{"formula": "a shorted capacitor of wurtzite Al0.75Y0.25N (0001) between Ni(111) electrodes", "case": "8 cation planes thick, ordered alloy with zigzag chains of the rarer cation, fcc Ni strained to fit the film, abrupt single-domain model, at the interface that the polarization points away from", "xc": "r2SCAN+rVV10", "remark": "not checked against measurements", "area-normalised count of contacts from film nitrogen to electrode nickel [per nm²]": 21.5, "min. contact length (film N to electrode Ni) [angstrom]": 2.02, "avg. contact length, film N to electrode Ni [angstrom]": 2.09, "area-normalised count of contacts from film aluminum to electrode nickel [per nm²]": 13.4, "min. contact length (film Al to electrode Ni) [angstrom]": 2.52, "avg. contact length, film Al to electrode Ni [angstrom]": 2.63}
{"formula": "wurtzite Al0.86Sc0.14N(0001) film sandwiched between two Ni(111) electrodes under short-circuit boundary conditions", "case": "8 cation planes thick, ordered alloy with zigzag chains of the rarer cation, fcc Ni strained to fit the film, abrupt single-domain model, at the interface the polarization points away from", "xc": "r2SCAN+rVV10", "remark": "not checked against measurements", "area-normalised count of contacts from film nitrogen to electrode nickel [per nm²]": 19.7, "min. contact length (film N to electrode Ni) [angstrom]": 1.96, "avg. contact length, film N to electrode Ni [angstrom]": 2.11, "area-normalised count of contacts from film aluminum to electrode nickel [per nm²]": 18.1, "min. contact length (film Al to electrode Ni) [angstrom]": 2.56, "avg. contact length, film Al to electrode Ni [angstrom]": 2.72}